Hf4NiGe (I422, tetragonal) by PBEsol → average DOS within approximately ±0.4 eV of the Fermi level 1.060 states/eV per atom
CoSn2 (I4/mcm), Ta substituting for Co, 1 in 8 by AM05 → average DOS within approximately ±0.4 eV of the Fermi level 0.585 states/eV per atom
tungsten diboride (R-3m, rhombohedral), neutral oxygen interstitial, 36-atom cell by AM05 → average DOS within approximately ±0.4 eV of the Fermi level 0.190 states/eV per atom
Mg15Bi (P-6m2), Mn substituting for Mg (site 2 of 5), 1 in 30 by HSE06 → average DOS within approximately ±0.4 eV of the Fermi level 0.363 states/eV per atom, spin polarisation near the Fermi level -3.30 %, total magnetization of the cell 4.11 Bohr magnetons, largest atomic spin magnetic moment 4.384 Bohr magnetons
MgHfBi (I4/mmm), Cd substituting for Mg, 10% Cd by HISS → average DOS within approximately ±0.4 eV of the Fermi level 0.342 states/eV per atom
Sr3Pd4Sb4 (Immm, orthorhombic), neutral strontium interstitial, 33-atom cell by r2SCAN+SOC → average DOS within approximately ±0.4 eV of the Fermi level 0.416 states/eV per atom
La4Ti2Zn2BiAs3O4 (Fmm2) by r2SCAN → average DOS within approximately ±0.4 eV of the Fermi level 0.494 states/eV per atom, La2TiZnAs2O2–La2TiZnBi2O2 mixing energy (P-4m2 endmembers as reference) 7.964 meV per atom
BaSnS3 (Pm-3m, cubic) by PBEsol → average DOS within approximately ±0.4 eV of the Fermi level 0.428 states/eV per atom
TaWS2Te2 (P3m1), As substituting for Te (site 2 of 4), 1 in 12 by r2SCAN (remark: doubtful: the average over energy may be far from the value at the Fermi level itself, and can even change the other way) → average DOS within approximately ±0.4 eV of the Fermi level 0.494 states/eV per atom
YRhPtSi2 (P4/nmm, tetragonal), neutral platinum antisite on the yttrium site, 40-atom cell by HSE06 → average DOS within approximately ±0.4 eV of the Fermi level 0.257 states/eV per atom
CaCuSn (P31m), neutral Sn vacancy, 27-atom cell by r2SCAN+SOC → average DOS within approximately ±0.4 eV of the Fermi level 0.491 states/eV per atom
YAu2Al3 (P6/mmm, hexagonal), tin atom occupying an aluminum lattice site, 1 in 18 by r2SCAN+SOC → average DOS within approximately ±0.4 eV of the Fermi level 0.280 states/eV per atom
C15 YCo2 by r2SCAN → average DOS within approximately ±0.4 eV of the Fermi level 0.846 states/eV per atom, spin polarisation near the Fermi level -58.47 %, largest atomic spin magnetic moment 1.414 Bohr magnetons
A15 V3Au (Pm-3n, cubic), antimony atom occupying a gold lattice site, 12.5% Sb by MS-B86bl → average DOS within approximately ±0.4 eV of the Fermi level 1.255 states/eV per atom
ordered MoAs0.75P0.25 (Pm, monoclinic), neutral arsenic interstitial, 32-atom cell by r2SCAN → average DOS within approximately ±0.4 eV of the Fermi level 0.579 states/eV per atom
TiFeCuAl (F-43m, cubic) by HSE06 → average DOS within approximately ±0.4 eV of the Fermi level 0.602 states/eV per atom